Simulation summary

Within r²SCAN, intermetallic Sr4Ag3Ga [Pmm2] is found to have an energy of formation of -0.31 eV/atom.